First-principles data

At the r2SCAN with spin–orbit coupling level, Cu2 Hg1 Se1 Sn1 Te3 in Cm (remark: The undoped crystal's own electrons and holes change the coefficient by 10 μV/K or more up to 10²⁰ per cm³ at 300 K, up to 10²⁰ at 600 K and up to 10²⁰ at 900 K, and the second set's often at heavier doping and lower temperature too. Those values, of which some even have their sign reversed, hang on the overlap, and on giving electrons and holes the same relaxation time. r2SCAN can close a real gap. HSE06 gives these bands a gap of 0.15 eV) shows an intrinsic σ/τ along the most conductive axis at 300 K of 7.5 ×10¹⁸ per Ω m s, an intrinsic σ/τ along the most conductive axis at 600 K of 9.6 ×10¹⁸ per Ω m s, an intrinsic σ/τ along the most conductive axis at 900 K of 13 ×10¹⁸ per Ω m s, a second-largest principal value of intrinsic σ/τ at 300 K of 6.4 ×10¹⁸ per Ω m s, a second-largest principal value of intrinsic σ/τ at 600 K of 8.0 ×10¹⁸ per Ω m s and a second-largest principal value of intrinsic σ/τ at 900 K of 11 ×10¹⁸ per Ω m s.